{"formula": "hexagonal TaReSi", "sg": "P6̄2m", "xc": "PET-OMat-S (machine-learned potential)", "volume per atom [Å³ per atom]": 15}